PtMo₂Ti₃ (010) (No. 65), thickness t = 19.9 Å; MACE-MPA-0 (machine-learned potential); γ_surf: 1.95 J/m2
TiSn2 (Fddd), (010) surface, 4.8 Å film; GAM (remark: doubtful: it includes the strain energy of another functional's geometry); γ_surf: 0.89 J/m2
YNi4Ga2Al (R-3m), (11-20) surface, 6.0 Å film; HISS (remark: doubtful: it includes the strain energy of another functional's geometry); γ_surf: 1.68 J/m2
CoFe₄Mn₂ (112̄0) (No. 160), thickness t = 3.6 Å; MEAM (force field); γ_surf: 2.10 J/m2
CuCa₂O₂Cl₂ (100) (No. 139), thickness t = 3.8 Å; HSEsol (remark: doubtful: it includes the strain energy of another functional's geometry); γ_surf: 0.71 J/m2
Mg4La2AuAg (Amm2), (110) surface, 8.0 Å film; r2SCAN; γ_surf: 1.13 J/m2
Sn₄AuPt (101) (No. 123), thickness t = 11.4 Å; PET-MAD-S 1.6 (machine-learned potential); γ_surf: 0.53 J/m2
BaLa3 (P4/mmm), (110) surface, 7.9 Å film; PET-OMAD-S (machine-learned potential); γ_surf: 0.42 J/m2
Sn₂BaTe₃ (010) (No. 2), thickness t = 7.0 Å; HSE12s (remark: doubtful: it includes the strain energy of another functional's geometry); γ_surf: 0.38 J/m2
NiAs-type ScTe (112̄0), thickness t = 14.1 Å; PBEsol; γ_surf: 0.84 J/m2
LaSnO (P4/nmm), (100) surface, 10.1 Å film; HSE06 (remark: doubtful: it includes the strain energy of another functional's geometry); γ_surf: 0.70 J/m2
Mg3Y3Rh2Zn (P-62m), (10-10) surface, 19.2 Å film; r2SCAN+D3(BJ); γ_surf: 1.45 J/m2
Hg₃Cd₂Te₅ (100) (No. 44), thickness t = 6.9 Å; MACE-MPA-0 (machine-learned potential); γ_surf: 0.13 J/m2
SnBa₄P (101) (No. 123), thickness t = 9.1 Å; HSE06 (remark: doubtful: it includes the strain energy of another functional's geometry); γ_surf: 0.32 J/m2
SrAu2Cu (R-3m), (10-10) surface, 6.4 Å film; r2SCAN+SOC (remark: doubtful: it includes the strain energy of another functional's geometry); γ_surf: 1.05 J/m2
MoZrGe (100) (No. 62), thickness t = 14.0 Å; LDA (remark: doubtful: it includes the strain energy of another functional's geometry); γ_surf: 2.94 J/m2